When monoclinic Ge8H19AlCl2N2 (space group P21) is calculated with HSE06+D3, the atomic volume is 16 Å³ per atom.

When tetragonal Ni9MoAs2 (space group P4/mmm) is calculated with WC, the DOS near E_F (about ±0.4 eV) is 1.040 states/eV per atom.